Computed values

| Formula | Symmetry | System | Theory | Remark | Result |
|---|---|---|---|---|---|
| alpha-quartz germanium dioxide | - | nearest-neighbor F_O–F_O pair, charge 0, atom: F with 1 Ge at 1.78 Å, part of the defect | r2SCAN meta-GGA | - | net Bader charge on F in the ground state -0.77 e |
| HfO₂(001) (monoclinic, fluorinated, bridging F: 7.6 nm⁻²) | - | F atom (bonded to Hf of the surface; F-surface Hf 2.01 Å) of reacted NF3 (split into NO (with O from the slab, with no bond to the surface) and 3 × F (on Hf)), coverage 0.95 × 10¹⁴ cm⁻² | r²SCAN on r²SCAN+rVV10 geometries | one of several forms of this termination; the surface is metastable, as it has a lower form; other products may be lower | F Bader charge (ground state) -0.67 e; final-state Bader charge of F, including the core-hole charge 0.01 e; change in adsorbate Bader electron population from the ground state to the core-hole state (overestimates electron transfer) 0.33 |
| Ti2AlC | P63/mmc | F trapped at a vacancy of Ti, F next to 3 Ti, one Al atom moved from its own site to a site of Ti | r2SCAN meta-GGA | - | q_Bader(F) -0.84 e; F Bader volume 12.4 Å³ |
| clean GaAs(110) surface | - | F atom (bonded to Ga of the surface) of reacted ClF3 (split into Cl (on As), F (on As) and 2 × F (on Ga)), coverage 0.74 × 10¹⁴ cm⁻² | r²SCAN on r²SCAN+rVV10 geometries | other products may be lower | F Bader charge (ground state) -0.75 e; final-state Bader charge of F, including the core-hole charge -0.02 e; change in adsorbate Bader electron population from the ground state to the core-hole state (overestimates electron transfer) 0.20 |
| clean (001) face of TiSi₂ in the C54 structure | - | F atom (bonded to C) of intact adsorbed CF, coverage 0.64 × 10¹⁴ cm⁻² | r²SCAN on r²SCAN+rVV10 geometries | the thin slab distorts; the surface is metastable, as it has a lower form; at best metastable, as a reacted form is lower | F Bader charge (ground state) -0.66 e; final-state Bader charge of F, including the core-hole charge 0.00 e; change in adsorbate Bader electron population from the ground state to the core-hole state (overestimates electron transfer) 0.66 |
| Ti₅Si₃ (pentatitanium trisilicide) | #193 | Fᵢ migration, F at the maximum of the energy profile for [001] diffusion, neighboring 3 Ti | r2SCAN meta-GGA | - | q_Bader(F) -0.86 e; F Bader volume 10.4 Å³ |
| hafnon (hafnium silicate) | - | nearest-neighbor F_O–Y_Hf pair, charge 0, atom: F with 1 Si at 1.66 Å, 1 Y at 2.32 Å and 1 Hf at 2.47 Å, part of the defect | r2SCAN meta-GGA | - | net Bader charge on F in the ground state -0.87 e |
| amorphous InGaZnO4 with 6.9 OH per nm² | - | F atom (in F4W; bonded to W) of the adsorbed product of the step O-H* + O-WF5* → (O)2WF4* + HF (earlier: WF6 binds at O-H and loses F as HF), coverage 0.86 per nm² | r²SCAN on r²SCAN+rVV10 geometries | one small patch, and a learned potential made the glass; the surface is metastable, as it has a lower form; the product may have lower forms | F Bader charge (ground state) -0.61 e |
| NbN (niobium nitride) | #187 | F bound to the Nb vacancy, F with 2 Nb and 4 N neighbors | r2SCAN meta-GGA | - | q_Bader(F) -0.71 e; F Bader volume 8.8 Å³ |
| clean (101̄0) surface of β-Si₃N₄ | - | F atom (bonded to Si of the surface; one of 2 alike) of reacted WF6 (split into F4W (on N) and 2 × F (on Si)), coverage 0.76 × 10¹⁴ cm⁻² | r²SCAN on r²SCAN+rVV10 geometries | other products may be lower | F Bader charge (ground state) -0.84 e; final-state Bader charge of F, including the core-hole charge -0.01 e; change in adsorbate Bader electron population from the ground state to the core-hole state (overestimates electron transfer) 0.18 |
| bare GaN(10-10) | - | F atom (bonded to Si, and to Ga of the surface; F-Si 1.92 Å, F-surface Ga 1.92 Å) of intact adsorbed SiF4, coverage 1.01 per nm² | r²SCAN on r²SCAN+rVV10 geometries | partly dissociated, with a bond stretched by over 18% | F Bader charge (ground state) -0.80 e; final-state Bader charge of F, including the core-hole charge -0.04 e; change in adsorbate Bader electron population from the ground state to the core-hole state (overestimates electron transfer) 0.21 |
| MoSi₂ (molybdenum disilicide) | #139 | cleavage fracture on a (001) plane decorated with F_Si substitutional defects, C11b structure, F sheet of 2.44 nm⁻² or 1 per 4 primitive surface cells, uncharged cell, fracture plane between atomic layers spaced 1.33 Å, Si outermost on each face, relaxed cleaved surface carrying the F | r2SCAN meta-GGA | - | q_Bader(F) -0.73 e; nearest F–Mo separation 2.209 angstrom; signed perpendicular distance Δz of F above the outermost atom of the host 0.24 angstrom |
| clean MgO(100) surface | - | F atom (bonded to Mo, and to Mg of the surface; one of 4 alike) of intact adsorbed MoF6, coverage 0.71 × 10¹⁴ cm⁻² | r²SCAN on r²SCAN+rVV10 geometries | a bond of the surface opens; less sure, as electrons probably drifted into a level that the hole pulls down | final-state Bader charge of F, including the core-hole charge 0.00 e; change in adsorbate Bader electron population from the ground state to the core-hole state (overestimates electron transfer) 0.34 |
| clean Co(0001) | - | F atom (bonded to W, and to Co of the surface; F-W 1.94 Å, F-surface Co 2.14 Å; one of 2 alike) of intact adsorbed WF6, coverage 1.19 × 10¹⁴ cm⁻² | r²SCAN on r²SCAN+rVV10 geometries | partly dissociated, with a bond stretched by over 18% | F Bader charge (ground state) -0.65 e; final-state Bader charge of F, including the core-hole charge -0.02 e; change in adsorbate Bader electron population from the ground state to the core-hole state (overestimates electron transfer) 0.69 |
| clean TiN(100) surface | - | F atom (in F5W; bonded to W, and to Ti of the surface; one of 4 alike) of the adsorbed product of the step WF6 → WF5* + F*, coverage 0.86 × 10¹⁴ cm⁻² | r²SCAN on r²SCAN+rVV10 geometries | the program warned about the relaxation's electronic state; the product may have lower forms | F Bader charge (ground state) -0.72 e; final-state Bader charge of F, including the core-hole charge -0.03 e; change in adsorbate Bader electron population from the ground state to the core-hole state (overestimates electron transfer) 0.62; range (max − min) of F 1s shifts over like atoms in the initial-state approximation 0.09 eV |
| clean anatase TiO₂(101) surface | - | F atom (in C4F6; bonded to C, and to Ti of the surface; F-C 1.38 Å, F-surface Ti 2.46 Å) of reacted hexafluorobutadiene (rearranged), coverage 0.86 × 10¹⁴ cm⁻² | r²SCAN on r²SCAN+rVV10 geometries | other products may be lower | F Bader charge (ground state) -0.67 e; final-state Bader charge of F, including the core-hole charge 0.04 e; change in adsorbate Bader electron population from the ground state to the core-hole state (overestimates electron transfer) 0.06 |